Calculated properties

| compound | symmetry | theory | ΔEf [eV per atom] |
|---|---|---|---|
| Cd₃Ba₂P | P-3m1 | DFT-r2SCAN | -0.62 |